First-principles data

| compound | space group | case | method | result |
|---|---|---|---|---|
| cubic SnTi6Zn | No. 200 | - | r2SCAN meta-GGA | ρ 5.73 g cm⁻³; decomposition energy ΔEd (compound minus competing phases) 35 meV per atom; cohesive energy 4.31 eV atom⁻¹; electronic DOS g(EF) 1.06 per eV per atom |
| Sn2SiS6 | C2/c | - | strained cells' levels (r²SCAN, without spin-orbit coupling) | deformation potential constant for holes 1.2 eV |
| pyrite-type CdSe2 | - | temperature: 300 | GGA-PBEsol | largest principal value of the PBEsol BTE lattice thermal conductivity tensor at 300 K 1.34 W/(m K); PBEsol-BTE mean phonon thermal conductivity at 300 K neglecting phonon-isotope scattering 1.34 W/(m K); four-phonon scattering fraction for heat-carrying phonons at 300 K (BTE, PBEsol) 13.1 %; Λ50 (PBEsol phonon BTE, 300 K) 19.2 nm; κL along a at 300 K (PBEsol, phonon BTE) 1.34 W/(m K); κL along b at 300 K (BTE, PBEsol) 1.34 W/(m K) |
| cubic Ca2H6Ru | No. 225 | temperature: 300 | HSE06 hybrid DFT | phonon thermal conductivity in the direction of highest conductivity at 300 K from HSE06 Boltzmann transport calculations 17.03 W/(m K); direction-averaged LTC in the isotopically pure limit at 300 K (phonon BTE at the HSE06 level) 18.88 W/(m K); HSE06-BTE ratio of four-phonon to total scattering for heat-conducting modes at T = 300 K 15.7 %; phonon mean-free-path at a normalised accumulated thermal conductivity of 0.5 at 300 K (Peierls–Boltzmann equation, HSE06) 44.8 nm; κph(300 K) along a from HSE06 Boltzmann transport calculations 17.03 W/(m K); b-axis lattice thermal conductivity at 300 K (HSE06, phonon BTE) 17.03 W/(m K) |
| cubic Sc3SeTe3 | No. 214 | - | r²SCAN+rVV10 | net magnetic moment μ 0.00 μB/atom |
| orthorhombic N5Sr5Ta | No. 57 | - | a photodiode's simulation (drift-diffusion, with HSE06's gap and AMSET on r²SCAN's bands) | photodetector bandwidth 2.45 GHz; bandwidth × quantum efficiency 2.45 GHz; photodiode saturation current density 179.4 A/cm²; photodiode quantum efficiency (QE) at 355 nm 100 % |
| trigonal As2CaMgZn | No. 156 | temperature: 300, mass of: Ca, mass: 24.3 | Boltzmann equation in r²SCAN, with Ca's mass set to 24.3 | off-diagonal share of the phonon thermal conductivity at 300 K from r2SCAN Boltzmann transport with one atomic species assigned a different mass 2.25 %; relative weight of four-phonon processes in the scattering of heat-conducting phonons at 300 K after changing the mass of one atomic species (r2SCAN Boltzmann transport) 7.8 %; phonon mean free path at 50% cumulative lattice thermal conductivity at 300 K (BTE, r2SCAN, one element's mass changed) 29.4 nm; a-axis lattice thermal conductivity κ_lat at 300 K with mass substitution on one element (r2SCAN, phonon BTE) 4.77 W/(m K); r2SCAN lattice thermal conductivity κ_lat in the b direction at 300 K from the Boltzmann transport equation with one element's mass altered 4.77 W/(m K); r²SCAN Boltzmann transport lattice thermal conductivity κ_lat along c at 300 K with an artificial mass for one element 3.32 W/(m K) |
| tetragonal Ba2NbS4 | No. 139 | - | r2SCAN meta-GGA | ΔEf -1.93 eV atom⁻¹ |
| orthorhombic Hg2MgTe3 | No. 44 | temperature: 600, bands: hse06, carriers: electrons, doping: 19 | r²SCAN's bands fitted to HSE06's (with spin-orbit coupling) | electronic band gap used (HSE06 hybrid functional, spin-orbit effects included) 0.73 eV |
| rhombohedral BiSb3Te3 | No. 166 | - | r²SCAN+rVV10 | ΔEf -0.14 eV atom⁻¹ |
| monoclinic AsIn3P2 (010) surface | No. 9 | - | r2SCAN meta-GGA | ionization potential 5.30 eV |
| orthorhombic Ni3O4 | No. 65 | - | r²SCAN+U | ρ 5.75 g cm⁻³; decomposition energy ΔEd (compound minus competing phases) 10 meV per atom |
| As10Se3 | R-3m | - | r²SCAN, from the optical spectrum | plasma frequency of the Drude term 1.58 eV |
| Zn5Te4S | Imm2 | - | AMSET without the carriers' screening of phonons (r²SCAN's bands fitted to HSE06's, with spin-orbit coupling) | Fröhlich scattering fraction for holes in the impurity-free crystal at 900 K 92 %; p-type power factor anisotropy at 900 K (AMSET, best-axis peak over worst-axis value at the same doping) 5.1; p-type PF_max (AMSET, best axis, 900 K) 15.3 μW/(cm K²); AMSET electrical conductivity at 900 K for a hole concentration of 10¹⁹ cm⁻³ 25 S/cm; μp from AMSET at 900 K and 10¹⁹ holes/cm³ 16 cm2/V·s |
| monoclinic Ba2MgO3 (010) surface | No. 15 | - | r2SCAN meta-GGA | surface energy σ 0.61 J/m^2 |
| trigonal Hf2N3Sc (10-12) surface | No. 164 | - | r²SCAN+rVV10 | electron work function 2.02 eV |
| orthorhombic CaGa | No. 63 | - | r²SCAN with the coupling to phonons | Sommerfeld coefficient γ (r2SCAN, SOC-corrected where applicable) 3.41 mJ/(mol K²) |
| stannite-type CdCu2GeTe4 | - | - | HSE06 hybrid DFT | computed energy band gap 0.75 eV |
| Mo3Se4 | R-3 | - | r2SCAN meta-GGA | shear modulus G 21 GPa; Young modulus 51 GPa |
| hexagonal Al3RuSc2 (11-20) surface | No. 194 | - | r²SCAN+rVV10 | surface energy σ 1.82 J/m^2 |
| Pd3Tl2S2 | R-3m | - | r2SCAN meta-GGA | transport spin polarisation Pt (negative for minority spin) 0.00 %; min. plasma freq. over all directions 2.70 eV; largest principal value of the plasma frequency tensor 2.94 eV; resistivity–MFP product 24.9 10⁻¹⁶ Ω m²; best-axis resistivity scaling figure of merit ρ0 × λ 24.2 10⁻¹⁶ Ω m²; worst-axis ρλ product 25.3 10⁻¹⁶ Ω m² |
| TiSb12O20 | I23 | - | r2SCAN meta-GGA | average volume per atom 15.1 Å^3/atom |
| hexagonal C3N3RhSr3 | No. 176 | temperature: 300, mass of: Rh, mass: 58.9 | Boltzmann equation in r²SCAN, with Rh's mass set to 58.9 | off-diagonal share of the phonon thermal conductivity at 300 K from r2SCAN Boltzmann transport with one atomic species assigned a different mass 15.00 %; relative weight of four-phonon processes in the scattering of heat-conducting phonons at 300 K after changing the mass of one atomic species (r2SCAN Boltzmann transport) 28.0 %; phonon mean free path at 50% cumulative lattice thermal conductivity at 300 K (BTE, r2SCAN, one element's mass changed) 20.3 nm; a-axis lattice thermal conductivity κ_lat at 300 K with mass substitution on one element (r2SCAN, phonon BTE) 1.43 W/(m K); r2SCAN lattice thermal conductivity κ_lat in the b direction at 300 K from the Boltzmann transport equation with one element's mass altered 1.43 W/(m K); r²SCAN Boltzmann transport lattice thermal conductivity κ_lat along c at 300 K with an artificial mass for one element 2.55 W/(m K) |
| tetragonal ordered ZnTe0.5Se0.5 | No. 115 | temperature: 300, grain: 1 | r²SCAN+rVV10 | r2SCAN Boltzmann-transport lattice thermal conductivity κl along the best-conducting direction at 300 K 13.47 W/(m K); average lattice thermal conductivity κL at 300 K without isotope scattering (Boltzmann transport equation, r2SCAN) 13.61 W/(m K); r2SCAN BTE 4ph share of heat-carrying phonon scattering at T = 300 K 17.3 %; r2SCAN BTE mean free path Λ50 at 50% thermal conductivity accumulation at 300 K 146.4 nm; κL along a at 300 K (BTE, r2SCAN) 13.47 W/(m K); r2SCAN lattice thermal conductivity κL in the b direction at 300 K from the phonon Boltzmann equation 13.47 W/(m K) |